Computed values

When a neutral Y-on-Ba antisite (site 1 of 2) in Ba3Y2MoO9 (space group P-3m1) (30-atom cell) is calculated with vdW-DF-cx (remark: doubtful), the net spin moment of the cell is 0.001 μB and the largest spin moment on one atom is 0.001 μB.

We ran DFT (r2SCAN) on a neutral Sn-on-Mg antisite (13-fold site) in Mg6CoSn2 (space group P-62m) (27-atom cell) (remark: doubtful) and found that its net spin moment of the cell is 2.358 μB.

When O substituting for F in KF (space group Pm-3m) (1 in 16) is calculated with PBEsol+SOC, the net spin moment of the cell is 0.999 μB, the largest spin moment on one atom is 0.710 μB and the largest orbital moment on one atom, in size is 0.236 μB.

We ran r²SCAN+rVV10 on Ti_Sr (10-fold site) in palmierite-type strontium orthovanadate (1 in every 6 substituted) and found that its net spin moment of the cell is 2 μB and its largest spin moment on one atom is 1.347 μB.